{"formula": "CH2F2 adsorbed at the bare (101) facet of anatase-phase TiO2", "case": "not dissociated, surface concentration 0.86E14 cm-2", "xc": "r2SCAN+rVV10", "shortest F_ads–Ti_surf bond distance [angstrom]": 2.30, "largest C-F bond length change upon adsorption [angstrom]": 0.052, "largest C-H bond length change upon adsorption [angstrom]": -0.004}
{"formula": "F2 adsorbed on TiN(111) with a full monolayer of O at the next N lattice sites and 1/3 ML H bonded to the O", "case": "coverage 1.08 per nm², reacted: split into 2 × F (on Ti), 1 F-F bond opened", "xc": "r2SCAN+rVV10", "remark": "an idealized termination", "shortest F_ads–Ti_surf bond distance [angstrom]": 1.80, "closest H···F hydrogen-bonding contact, surface O-H as donor [angstrom]": 1.82}
{"formula": "SiClF surface species on C54-TiSi2(131) with Si and Ti in the outermost layer (axis lengths a < b < c)", "xc": "rev-vdW-DF2", "remark": "some starts fell apart, so it may be short-lived", "smallest bond length between F of the adsorbate and Ti of the surface [angstrom]": 2.21, "shortest Si(adsorbate)–Si(surface) bond length [angstrom]": 2.33, "smallest bond length between Si of the adsorbate and Ti of the surface [angstrom]": 2.74, "smallest bond length between Cl of the adsorbate and Ti of the surface [angstrom]": 2.60, "intramolecular F–Si bond length of the adsorbed species [angstrom]": 1.76, "intramolecular Si–Cl bond length of the adsorbed species [angstrom]": 2.23}